First-principles data

Calculations on interstitial H near the interface of orthorhombic Hf0.5Zr0.5O2(100) on amorphous Al2O3 (0.2 Å into the orthorhombic Hf0.5Zr0.5O2 from interface 2, bonded to 1 O at charge +1, bonded to 1 Al at charge -1) with r2SCAN meta-GGA (remark: one site in one model; a metastable level in HSE06; the H stays a proton, with its electrons on the stack's own atoms; its depth differs with its charge; the same calculation in HSE06 missed its lab check) yield a (0/-1) charge transition level above the VBM of orthorhombic Hf0.5Zr0.5O2 of 1.66 eV. Calculations on O interstitial near the o-Hf0.5Zr0.5O2(100)/a-SiO2 interface (1.6 Å into the orthorhombic Hf0.5Zr0.5O2 from interface 2, bonded to 2 Hf + 1 O + 1 Zr at charge +2, bonded to 1 Hf + 2 Zr at charge -2) with HSE06 hybrid DFT (remark: one site in one model; a metastable level; includes a wider rearrangement of the stack; the defect moves or rebonds away from this site; this method missed its lab check) yield a (0/-1) charge transition level above the VBM of orthorhombic Hf0.5Zr0.5O2 of 2.86 eV, an ε(0/-1) below the CBM of orthorhombic Hf0.5Zr0.5O2 of 2.70 eV, a trap energy ET − EV for the 0/-1 transition, with respect to the a-SiO2 valence band of 3.29 eV, an E_CBM(a-SiO2) − ε(0/-1) of 4.18 eV, a (-1/-2) charge transition level above the VBM of orthorhombic Hf0.5Zr0.5O2 of 1.42 eV and an ε(-1/-2) below the CBM of orthorhombic Hf0.5Zr0.5O2 of 4.15 eV.